Simulation summary

SiN adsorbed on Al/Ni-terminated NiAl(110)
functional: r2SCAN+rVV10//rev-vdW-DF2
remark: the same calculation in rev-vdW-DF2 missed its lab check
E_f [NH3(g)/SiH4(g)/H2(g) reference]: 0.17 eV

Al(CH3)3F adsorbed on Rh(111)
functional: optB88-vdW//rev-vdW-DF2
remark: the same calculation in rev-vdW-DF2 missed its lab check; a bond is so stretched that an adsorbate may be little more than its pieces; a pose with a barely broken bond is lower; some starts fell apart, so it may be short-lived
reaction energy to form it from solid aluminum and gaseous CH4, HF and H2: -0.59 eV

N on O's site in amorphous In-Ga-Zn oxide (In:Ga:Zn = 1:1:4), at an O site originally bonded to Ga at 1.84 Å, Ga at 1.88 Å, Zn at 2.02 Å, Zn at 2.25 Å, Fermi level at the conduction band minimum, against ½N2 and ½O2
functional: HISS
remark: a learned potential made the glass; not checked against measurements, and a related check on crystals missed; one site in one model; includes a lasting rearrangement of the glass
E^f (q = -1): 3.30 eV

amorphous InGaZnO4 (quenching rate = 3 K/ps) with one O atom replaced by Cl, at an O site originally bonded to Ga at 1.87 Å, Zn at 2.06 Å, In at 2.12 Å, Fermi level at the conduction band minimum, against ½Cl2 and ½O2
functional: DFT (r2SCAN)
remark: a learned potential made the glass; not checked against measurements; one site in one model; in a larger cell the conduction band may take its electrons
E^f (q = -1): 2.76 eV